Calculated properties

When NiBO3 (space group R-3) is calculated with r2SCAN+U, the magnetization M is 0.20 Bohr magnetons per atom.

When silver metavanadate (AgVO3) (space group Pnma) is calculated with r2SCAN meta-GGA, the magnetization M is 0.00 Bohr magnetons per atom.

We ran r2SCAN meta-GGA on ThRuTe (space group F-43m) and found that its magnetization M is 0.00 Bohr magnetons per atom.

We ran HSE06 hybrid DFT on CuIn11W12O48 (space group P1) (remark: the magnetic order is undecided) and found that its magnetization M is 0.00 Bohr magnetons per atom.